| Crystal | Symmetry | System | Method | Remark | Result | lab value |
|---|---|---|---|---|---|---|
| tetragonal CaSrPCl | No. 123 | - | PBEsol | - | shear modulus (Hill average) 30.24 GPa; Young's modulus (Hill average) 73.73 GPa; elastic constant C11 71.27 GPa; elastic constant C12 30.28 GPa; elastic constant C13 11.65 GPa; elastic constant C33 155.6 GPa | - |
| hexagonal Co<sub>7</sub>Ir | No. 187 | +1.5% biaxial strain parallel to (0001) | PET-OMat-S (machine-learned potential) | - | energy relative to the unstrained cell 6.465 meV/atom; mean in-plane stress, positive in tension 5.774 GPa | - |
| hexagonal Y<sub>2</sub>Ca<sub>2</sub>CAs<sub>2</sub> | No. 187 | - | r2SCAN | doubtful: it includes the strain energy of another functional's geometry | energy of formation -0.83 eV per atom | - |
| fcc Pd | - | -1% biaxial strain parallel to (001) | r2SCAN | - | density of states within about 0.2 eV of the Fermi level 2.027 states/eV per atom; mean Fermi velocity 2.945 10⁵ m/s; energy relative to the unstrained cell 1.290 meV/atom; mean in-plane stress, positive in tension -1.345 GPa | - |
| WO3 | Pm-3m | +0.8% uniaxial strain along [001] | WC | - | calculated band gap 0.39 eV | WO3 (P21/c): band gap 2.7 eV (n-type) |
| ilmenite-type MgGeO<sub>3</sub> | - | pressure: 2.5 GPa | r2SCAN | - | lattice constant a 4.927 Å; lattice constant c 13.65 Å; density 5.032 g/cm³; mean distance to the nearest neighbour 1.890 Å; mean distance from the Ge site to its 6 nearest neighbours 1.904 Å | MgGeO3 (ilmenite, R-3): a = 4.936, c = 13.76 Å (high-pressure form); MgGeO3 (ilmenite, R-3) at ambient pressure: density 4.97 g/cm³ |
| orthorhombic Fe<sub>4</sub>Cr<sub>2</sub>YGe<sub>6</sub> | No. 63 | - | PBE | - | volume 14.3 Å³ per atom | - |
| trigonal Al<sub>2</sub>TaW | No. 156 | - | EAM (force field) | - | volume 17.5 Å³ per atom | - |